At the TASK level, nitrogen vacancy near the Si2N2O/Si(001) interface (d = 3.3 Å from interface 1 into a-Si2N2O, local coordination 3 × Si) (remark: one site in one model; the same calculation in HSE06 missed its lab check) shows an effective Hubbard correlation energy U of the defect at charge 0 of 0.94 eV.

At the r2SCAN ΔSCF level, an In atom (neighbours O at 2.02, 2.14, 2.19, 2.22 and 2.26 Å; nearest metal In at 3.18 Å) in amorphous In-Ga oxide (In:Ga = 3:1) (defect-free, quenched sample 6) (remark: not checked against measurements; a learned potential made the glass) shows a XPS chemical shift ΔE_b of the In 3d level relative to its mean in the defect-free film of 0.33 eV.

At the HSE06 on r2SCAN geometries level, an O atom (bonded to 2 In and 1 Ga; 2.79 Å from the defect) at an O vacancy (charge 0; the missing O was bonded to 3 In and 1 Zn; nearest metals In at 1.8 Å, In at 2.1 Å, Zn at 2.4 Å, In at 2.4 Å and Ga at 2.9 Å) in amorphous In-Ga-Zn oxide (In:Ga:Zn = 3:1:1) (remark: such values missed their lab check; a learned potential made the glass) shows a NQCC C_Q for ¹⁷O of 6.35 MHz.

At the RPBE level, PH3 adsorbed on bare Re(0001) (coverage 0.95 per nm², intact) (remark: the same calculation in r2SCAN+rVV10 missed its lab check; at best metastable, as a reacted form is lower in r2SCAN+rVV10) shows an adsorption energy, negative when adsorption is favourable of -0.99 eV.

At the HSE06+D3(BJ) level, S_O near the interface of monolayer MoS2 capped with amorphous HfO2 (5.5 Å into the amorphous HfO2 from interface 2, at a site bonded to 3 Hf, Fermi level at the VBM of monolayer MoS2, against orthorhombic S8 and O2 molecules) (remark: one site in one model; not converged with the cell's size; its depth differs with its charge; not checked against measurements) shows a defect formation energy E_f for q = +4 of -1.97 eV and a defect formation energy E_f for q = +2 of 0.70 eV.

According to TASK on r2SCAN geometries, yttrium-doped cubic SrTiO3 (space group Pm-3m), 3.7% Sr-site substitution, 6.2×10²⁰ cm⁻³ (regularly spaced neutral dopants, constrained to the pristine r2SCAN cell, no SO coupling) (remark: the same calculation in HSE06 missed its lab check; forms that distort the whole host were lower) has a calculated doping-induced band gap change between the host-like band edges of 0.071 eV.

According to B3LYP-D4/C-PCM, the intermediate in the aqueous cleavage of the Si-O bond of Si(CH3)(OH)2-OSi(OH)3 (a cluster model of a low-k organosilicate) by F⁻ with NH4⁺ (3 further explicit waters, etchant at 1 mol/L, its parts already together, associative path; at this point: adduct) has a Si–O(leaving group) distance of 1.733 Å, a length of the new Si-F bond of 1.792 Å and an angle subtended at the central atom by the added group and the leaving group of 174 degrees.

At the LAK on r2SCAN geometries level, an O atom (bonded to 3 In and 1 Zn; to 3 In and 2 Zn without the defect; 1.50 Å from the defect) at an O vacancy (charge +2; the missing O was bonded to 2 In, 1 Ga and 1 Zn; nearest metals Ga at 2.0 Å, In at 2.1 Å, Zn at 2.2 Å, In at 2.2 Å and In at 3.4 Å) in amorphous In-Ga-Zn oxide (In:Ga:Zn = 3:2:1) (remark: such values missed their lab check; a learned potential made the glass; the sign means little, as η is near 1) shows a NQCC C_Q for ¹⁷O of -2.58 MHz.

According to LC-ωPBE-D3(BJ)/SMD//B3LYP-D4, Si-C oxidation in SiF3-CH2SiH3 (SiC or SiCO cluster model) by H2SO5, aqueous (extra explicit H2O: 3, etchant: 1 M and preassociated, oxidation: multistep) (remark: this method missed its lab check; B3LYP-D4 and ωB97M-V disagree, so the saddle may be misplaced) has a free energy of activation ΔG_act (25 °C, max. rise from reactants or any prior minimum) of 167.2 kJ/mol and a base-10 logarithm of the per-bond Eyring rate in s⁻¹ at 25 °C and a pre-associated etchant concentration of 1 mol L⁻¹ of -16.5.

At the r2SCAN+rVV10 level, one Fe atom on suspended single-layer 1H-MoSe2 with a vacancy cluster of one Mo plus three nearest-neighbour Se atoms, cut from the top face (initial adsorption site, atom arriving from below) (remark: this method missed its lab check) shows a Δz from the sheet mid-plane (positive upward) of -0.16 Å.

According to RPBE at r2SCAN's lattice, an Y–B defect pair (Y_Hf–B_Si) in hafnon (HfSiO4) (charge 0, Cs symmetry, local vibrational mode: the 2nd highest of 3) (remark: its lab check passed, but had no case like this; may lie within the host's longitudinal optical band) has an ω_harm of 1155 cm^-1.

At the r2SCAN on HSE06 geometries level, a Fe-on-Si substitution (Fe_Si) in 3C-SiC (F-43m) (3C polytype, charge +1, spin 1/2, about D2d symmetry, nucleus: Si with 4 C at 1.88 to 1.92 Å, 3.09 Å from the atom with the most spin, mean of 4 alike) (remark: the ground state is unsure; may be spin-contaminated) shows a spin density integrated over the atom's Voronoi cell of 0.013 electrons.

According to optB88-vdW//rev-vdW-DF2, SiH2I2 adsorbed on Si-terminated MnP-type RhSi(011) (axes b < a < c) precovered with 4.4 CH2CHCH2 per nm² (surface cell area 1.58 nm²) (remark: the same calculation in rev-vdW-DF2 missed its lab check on clean surfaces) has a surface binding energy of the adsorbate, E_b (negative if bound) of -0.64 eV.

According to HSE06 on r2SCAN+rVV10 geometries, Al0.75Sc0.25N (wurtzite), Zr content 6.25% of cation sites, compensating cation vacancies 2.08% of cation sites (film orientation (0001), biaxial strain +1%, one Al32Sc12Zr3N48 SQS, switching path: uniform, via layered hexagonal) has a calculated E_g (at the transition state) of 2.68 eV.

At the HSE06 level, Cl on O's site next to Fe on Ga's site in beta-Ga2O3 (C2/m) (in its lowest form at each charge) (remark: the supercell may bias an open shell's anisotropy; not checked against measurements) shows a lowest principal elastic dipole moment at charge 0 (positive sign: defect expands the lattice) of 13.2 eV, a middle principal value of the elastic dipole tensor P_ij at q = 0 (positive = expands the crystal) of 15.7 eV and a maximum eigenvalue of the elastic dipole tensor P_ij for q = 0 (positive = expansive) of 18.6 eV.

According to PBEsol ΔSCF on r2SCAN+rVV10 geometries, a surface Rh atom (bonded to 9 Rh, and to Ti and Br of the adsorbate; level with the adsorbate-free surface's top heavy atom; one of 4 alike) beside intact adsorbed TiBr4 on bare Rh(111) surface (coverage 1.01 × 10¹⁴ cm⁻²) (remark: its lab check passed, but had no case like this; partly dissociated, with a bond stretched by over 18%) has a Rh 3d5/2 core-level binding energy (CLBE, Fermi-level reference, aligned to one measured peak) of 307.15 eV and a Rh 3d5/2 CLS relative to the substrate component of -0.07 eV.

According to PBEsol on HSE06 geometries, a Ru-on-Ti substitution (Ru_Ti) in rutile TiO2 (charge +3, spin 1/2, about Cs symmetry, nucleus: Ti with 6 O at 1.88 to 2.14 Å, 3.68 Å from the atom with the most spin, mean of 4 alike) (remark: not checked against measurements; the sign means little, as η is near 1) has a nuclear quadrupole coupling constant C_Q of ⁴⁷Ti of 21.9 MHz.

At the transition-state theory on rev-vdW-DF2//r2SCAN+rVV10 level, the reaction O-H* + WF6 → O-WF5* + HF (first ligand exchange) on hydroxylated m-HfO2(-111) with 2.3 terminal and 2.3 bridging OH groups per nm² (1.31 nm² surface cell) (remark: r2SCAN+rVV10 missed its lab check on barriers; other bonds change too) shows a base-10 logarithm of the rate constant (s⁻¹) at 100 °C, with the adsorbed state as the initial state of 2.5, a base-10 logarithm of the rate constant (s⁻¹) at 200 °C, with the adsorbed state as the initial state of 4.8, a base-10 logarithm of the rate constant (s⁻¹) at 300 °C, with the adsorbed state as the initial state of 6.3 and a base-10 logarithm of the rate constant (s⁻¹) at 400 °C, with the adsorbed state as the initial state of 7.3.

According to rev-vdW-DF2, the band of the torsion of OH bonded to Zr (mixed with the bend of OH bonded to Hf and Zr; one mode per cell) at the reacting site after the step O-HfCl3* + H2O → O-HfCl2(OH)* + HCl (earlier: HfCl4 binds at O-H and loses Cl as HCl) on hydroxylated monoclinic ZrO2(-111), with 4.5 bridging OH per nm² (1.3 nm² cell) (remark: not checked against measurements; the product may have lower forms) has an integrated IR absorption intensity per cell, polarised along the surface normal of 0.9 km/mol.

According to r2SCAN molecular dynamics, the N recoil in BN (F-43m) (single 97.2 eV recoil event, 4 B nearest neighbours, 184-atom supercell at 0 K, initial velocity ~3° from [-1-1-1] and 3° from the vector to one of those neighbours, aimed to miss the B atom 1.6 Å ahead by 0.1 Å) has a kinetic energy of the primary knock-on atom at 25.89 fs of 4.81 eV, a kinetic energy of the primary knock-on atom at 38.9 fs of 2.47 eV, a kinetic energy of the primary knock-on atom at 58.43 fs of 1.62 eV, a kinetic energy of the primary knock-on atom at 86.86 fs of 0.73 eV, a kinetic energy of the primary knock-on atom at 129.97 fs of 0.10 eV and a kinetic energy of the primary knock-on atom at 196.2 fs of 0.21 eV.

According to HSE06 on r2SCAN geometries, a Zn atom (bonded to 4 O; 3.56 Å from the defect) at an O vacancy holding two H (charge +2; as one H on metal and a hydroxyl; the missing O was bonded to 2 Ga and 1 Zn; nearest metals Ga at 1.9 Å, Ga at 1.9 Å, Ga at 2.9 Å, Zn at 3.0 Å and Zn at 3.3 Å) in amorphous gallium zinc oxide with an atomic Ga:Zn ratio of 1:2 (remark: such values missed their lab check; a learned potential made the glass) has a zinc-67 quadrupolar coupling C_Q of 26.8 MHz.

At the binary-encounter-Bethe (BEB) theory on G0W0 levels//ωB97X-D3(BJ) level, gaseous RhOCl (name: chlorooxorhodium) (remark: not checked against measurements) shows a total electron ionization cross section at 100 eV of 10.3 Å², a total electron ionization cross section at 200 eV of 8.53 Å², a total electron ionization cross section at 500 eV of 5.19 Å² and a total electron ionization cross section at 1000 eV of 3.19 Å².

At the HSE06 on r2SCAN geometries level, an H atom (neighbours Zn at 1.62 Å (which has 3 O), Zn at 1.72 Å (3 O); nearest O at 2.51 and 2.53 Å) at an O vacancy holding one H (charge -1; as H on metal; the missing O was bonded to 2 In and 2 Zn; nearest metals In at 1.7 Å, In at 2.0 Å, Zn at 2.3 Å, Zn at 2.9 Å and Ga at 3.6 Å) in amorphous indium gallium zinc oxide with an atomic ratio of In:Ga:Zn = 5:1:3 (remark: such values missed their lab check, which had only other elements; a learned potential made the glass; it may ionize in a larger cell; metals trap two of the electrons, and in HSE06 such forms are almost never as stable as charge +1) shows a quadrupolar coupling C_Q(²H) of 0.059 MHz and an electric-field-gradient (EFG) asymmetry η of 0.54.

According to r2SCAN+rVV10, a 3-atom Pd cluster on a free monolayer of MoS2, with one top S in 16 missing (lowest heaped or upright form) has a min. d(Pd–Pd), intracluster of 2.51 Å, a d_min(S_surf) of 2.29 Å, a cluster net charge from Bader analysis of 0.25 e, a m_s of the cluster (Hirshfeld, net) of 1.6 μ_B and a cluster adhesion energy referenced to the unrelaxed gas-phase cluster in its supported shape (positive means bound) of 2.89 eV.